DFT results

Within ωB97M-V//ωB97X-D3(BJ), the process SiF3(OCH2CF3)(g) + e⁻ → SiF3(g) + OCH2CF3⁺(g, rearranged) + 2e⁻ (remark: not checked against measurements) is found to have a thermochemical threshold energy at 0 K of 13.19 eV. Within scalar-relativistic r2SCAN, an isolated pair of neutral Rh and Sb atoms (lowest electronic state found, positive if the Sb end is positive) is found to have a dipole moment (0.35 Å apart) of -2.03 D, a dipole moment (0.4 Å apart) of -2.67 D, a dipole moment (0.45 Å apart) of -2.72 D, a dipole moment (0.5 Å apart) of -3.33 D, a dipole moment (0.6 Å apart) of 2.28 D and a dipole moment (0.7 Å apart) of 1.47 D. HCN(ads) → CN(ads) + H(ads) on NiAl(110) with mixed Al/Ni termination was studied in RPBE//rev-vdW-DF2 (remark: not checked against measurements), where its reaction energy (each species adsorbed separately) equals 0.01 eV. Within HSE06 ΔSCF on r2SCAN+rVV10 geometries, a surface Ga atom (bonded to 3 N, and to O of the adsorbate; level with the adsorbate-free surface's top heavy atom) beside reacted acetic acid (split into C2H3O2 (on Ga) and H (on N)) on pristine GaN(10-10) (θ = 1.01 nm⁻²) (remark: its lab check passed, but had no case like this; its calibration, in a metal, may not carry over; other products may be lower) is found to have a core-level Ga 2p3/2 binding energy (from the vacuum level of the adsorbate-free surface, calibrated to one measured line) of 1121.85 eV. Within DFT (r2SCAN), the F dopant at the O site of amorphous In-Ga-O with cation ratio In:Ga = 2:1 (at an O site with original Ga–O bonds of 1.92 and 1.93 Å and In–O bonds of 2.12 and 2.17 Å) (remark: a learned potential made the glass; not checked against measurements; one site in one model) is found to have a transition level below conduction band (+1/-1) of -1.79 eV. interstitial O in a stack of amorphous HfO2 between TiN(001) electrodes (1.7 Å from the electrode's outer plane at interface 1, 8.6×10¹³ per cm²) was studied in hybrid DFT (HSE06) (remark: one site in one model; the defect moves or rebonds away from this site; includes a wider rearrangement of the stack; only its sign was checked against measurements), where its shift of the electron barrier (positive if the effective work function rises) equals 0.26 eV. the gas-phase reaction SePh2 → SePh + Ph was studied in PBE0-D3(BJ), where its Se-C distance to the leaving ligand in the reactant equals 1.911 Å, its total Wiberg-Mayer bond order to the leaving ligand equals 1.00, its relaxed force constant of the bond that breaks equals 286 N/m, its Bader charge on the leaving ligand in the reactant equals -0.14 e and its electronic dissociation energy to unrelaxed fragments equals 320 kJ/mol. Within rev-vdW-DF2, Co(CO)3 on Si-precovered (16.1 nm⁻²), Si-terminated CoSi2(111) (cell cross-section 1.12 nm^2) (remark: this method missed its lab check on clean surfaces; an adsorbed state may be short-lived) is found to have a change in adsorption energy from the clean surface (positive if weaker) of 0.72 eV. Reacted XeF2 (split into Xe (with no bond to the surface), F (on P) and F (on In)) on bare InP(110) (coverage 0.68 per nm²) was studied in r2SCAN on r2SCAN+rVV10 geometries (remark: other products may be lower), where its shift of the vacuum level by the adsorbate (relative to the adsorbate-free surface) equals 0.17 eV. The reaction butanal → butanal* (bound by its C and its O) on a-Al2O3 with a surface OH coverage of 7.2 per nm² (simulation cell cross-section 1.11 nm²) was studied in r2SCAN+rVV10 (remark: not checked against measurements; one patch of a glass that a learned potential made; the product is barely a minimum; the slab has a lower form), where its reaction energy (from the separated reactants to the adsorbed products) equals -0.65 eV. Within ωB97M-V//ωB97X-D3(BJ), gaseous CF3CH(O)CF3 (remark: not checked against measurements) is found to have an adiabatic electron affinity of 3.32 eV. Within r2SCAN+rVV10//rev-vdW-DF2, OBO on Ru(0001) (remark: the same calculation in rev-vdW-DF2 missed its lab check) is found to have a formation energy (against H2O(g), BH3(g) and H2(g)) of -2.99 eV. Within HSE06 on r2SCAN geometries, an O atom (bonded to 3 In and 1 Ga; 3.37 Å from the defect) at an O vacancy (charge +2; the missing O was bonded to 3 In and 1 Ga; nearest metals In at 2.1 Å, In at 2.5 Å, In at 2.5 Å, Ga at 2.8 Å and Ga at 3.7 Å) in amorphous InGaZnO_x (In/Ga/Zn molar ratio 3/2/1) (remark: such values missed their lab check; a learned potential made the glass) is found to have a quadrupole coupling C_Q of ¹⁷O of 1.77 MHz. the reaction Mo((CH3)3CN)2Cl2* → Mo(CH3C(CH2)(CH3)N)((CH3)3CN)Cl2* + H* on Mo(110) precovered with 6.8 N per nm² (cell cross-section 1.75 nm^2) was studied in RPBE//rev-vdW-DF2 (remark: this method puts whole depositions too far uphill; the surface itself rearranges; the layer rearranges into a higher form than its reference, and a lower one may exist; it may split as it lands), where its reaction energy (each species adsorbed separately) equals -0.05 eV. Within transition-state theory on ωB97M-V//r2SCAN+rVV10, the reaction O-H* + Hf(NMe2)4 → O-Hf(NMe2)3* + HNMe2 (Hf(NMe2)4 = tetrakis(dimethylamido)hafnium) at a full inhibitor layer of ethanol (bound by EtOH + OH* → C2H5O* + H2O; 4.5 per nm²), less one molecule per cell, on hydroxylated m-ZrO2(-111) surface (4.5 bridging OH/nm²) (in-plane cell area 1.33 nm², pressure of the gas 10 Pa) (remark: not checked against measurements; with estimated vibrations) is found to have a Arrhenius activation energy of the reaction from the adsorbed state (250 °C) of 0.13 eV, a log10 of the rate constant of the reaction from the adsorbed state in s⁻¹ (250 °C) of 11.8, a log10 of the reverse rate constant in s⁻¹ (250 °C) of 6.3, a Arrhenius activation energy of desorption of the gaseous product (250 °C) of 0.76 eV, a log10 of the rate constant of desorption of the gaseous product in s⁻¹ (250 °C) of 11.8 and a log10 of the reaction probability per collision (250 °C) of 0.0. one Co atom on free-standing pristine monolayer 1T-ZrS2 was studied in rev-vdW-DF2 on r2SCAN+rVV10 geometries (remark: the same calculation in r2SCAN+rVV10 missed its lab check), where its binding energy (at its deepest site, against the free atom, positive if bound) equals 4.04 eV and its energy relative to the free atom (at the transition state for passing through) equals -2.23 eV.